the reaction C2* → 2 C* on Al/Ru-terminated RuAl(110) by rev-vdW-DF2 (remark: not checked against measurements) => reaction energy with each species adsorbed separately -0.73 eV
bare Si(001)-(2×1) surface, biaxial strain −3.0%, reaction Bi (adatom) + Si (top layer) → Bi (top layer) + Si (adatom) (an adatom's exchange into the top layer), 2.22 nm² cell by RPBE//r²SCAN+rVV10 (remark: not checked against measurements) => reaction energy 0.17 eV, reaction energy to the product, at the best site found 0.09 eV
the reaction H2* → 2 H* on Ru(0001) precovered with 9.8 NH per nm², 1.02 nm² cell by optB88-vdW//rev-vdW-DF2 (remark: not checked against measurements) => reaction energy with each species adsorbed separately -0.10 eV
the reaction CH2CHCHCH* + O* → CH2CHCCH* + OH* on Ir(100) by RPBE//rev-vdW-DF2 (remark: not checked against measurements) => reaction energy with each species adsorbed separately -0.33 eV
hydroxylated β-Ga2O3(010) with a terminal-OH coverage of 5.8 per nm² and a bridging-OH coverage of 5.8 per nm², reaction O-GaEt2* + OH → O-GaEt(OH)* + Et (ligand's substitution by a radical; following O-H* + GaEt3 → O-GaEt2* + C2H6; the grafted Ga is bonded to one O and one OH of the surface), 1.37 nm² cell by ωB97M-V//r²SCAN+rVV10 (remark: not checked against measurements) => ΔE_rxn from the separated reactants to the separated products -1.77 eV, E(separated products, best site found) − E(separated reactants) -2.42 eV, ΔE_rxn from the separated reactants to the adsorbed products, prior to desorption -2.13 eV, E_des of the gaseous product 0.36 eV
CHCHCCH(O)CH2CH2CCH* → CHCHCCH(O)CH2CH2CC* + H* on Rh(100) by RPBE//rev-vdW-DF2 (remark: not checked against measurements) => reaction energy with each species adsorbed separately -0.02 eV
H-terminated 4H-SiC(0001) (one H per surface Si atom), etch step (*C)3Si• + Br2(g) → (*C)3SiBr + Br(g) (the dangling bond taking Br from Br2), 0.98 nm² cell by rev-vdW-DF2//r²SCAN+rVV10 (remark: not checked against measurements; on the hexagonally stacked one of this polytype's two terraces; without the halogen atom's spin-orbit coupling) => ΔE (separated reactants → separated products) -1.75 eV, ΔE (separated reactants → adsorbed products) -2.20 eV
SiBr2CH3* → SiBrCH3* + Br* on Mo(110) by rev-vdW-DF2 (remark: not checked against measurements) => reaction energy with each species adsorbed separately -1.98 eV
the reaction HfCp(NH)Cl3* → Hf(HCl)CpNCl2* on Hf/N-terminated HfN(100) by optB88-vdW//rev-vdW-DF2 (remark: this method puts whole depositions too far uphill; an adsorbate's ring lies on the surface, and has nearly left its metal) => reaction energy with each species adsorbed separately 2.67 eV
SiHCl3* → SiHCl2* + Cl* on Co/Si-terminated CoSi(100) with 1.3 iPr-amd per nm², 1.56 nm² cell, iPr-amd: N,N'-diisopropylacetamidinate by r²SCAN+rVV10//rev-vdW-DF2 (remark: not checked against measurements; the slab's lower magnetic state isn't used) => reaction energy with each species adsorbed separately -1.94 eV
reaction Al(iPr-amd)Cl* → AlCl* + iPr-amd* on Al-terminated NiAl(100), iPr-amd: N,N'-diisopropylacetamidinate by optB88-vdW//rev-vdW-DF2 (remark: this method puts whole depositions too far uphill) => reaction energy with each species adsorbed separately -0.25 eV
hydroxylated α-cristobalite SiO2(101) (single silanols, 4.9 OH/nm²), reaction O-SiH2(NEt2)* + N2H4 → O-SiH2(NHNH2)* + HNEt2 (co-reactant's ligand exchange; following O-H* + SiH2(NEt2)2 → O-SiH2(NEt2)* + HNEt2; the grafted Si is bonded to one O of the surface), 1.63 nm² cell by HSE06-D3(BJ)//r²SCAN+rVV10 with a CCSD(T) cluster correction (remark: not checked against measurements; the by-product is still bonded) => energy of the adsorbed products relative to the separated reactants, prior to desorption -0.05 eV, desorption energy E_des of the gaseous product 0.20 eV